Task: estimate the PBE result for TaMoN2 [P3m1].
Answer: density of states within about 0.4 eV of the Fermi energy 0.313 states/eV per atom

Q: What does r2SCAN give for Sn(Bi) in zincblende GaBi [F-43m] (1 out of 16)?
A: The density of states within about 0.4 eV of the Fermi energy is 0.172 states/eV per atom.

Q: What does LDA give for neutral H(i) in ordered Hf0.125Zr0.875N [C2/m] (cell size N_atoms = 32)?
A: The density of states within about 0.4 eV of the Fermi energy is 0.319 states/eV per atom.

Q: What does PBE give for Ga substituting for Al (10-fold site) in PtCuAl4 [R-3m] (1 in 16)?
A: The density of states within about 0.4 eV of the Fermi energy is 0.344 states/eV per atom.